Calculated properties

Ge(111), with one H on each top Ge atom, after replacing 2.4 H per nm² by Br, removal of one surface atom as GeBr(g), 1.25 nm² cell / HSE06//r2SCAN+rVV10 (remark: not checked against measurements; an upper bound) / E_rem, lowest value among the sites found, any ligands sourced from the surface: 4.81 eV